Calculated properties

Crystal & Space group & System & Theory & Substitution energy [eV] \\
\hline
Au & Fm-3m & Mg substituting for Au, 1 in 27 & PET-OMat-S (machine-learned potential) & -1.84 \\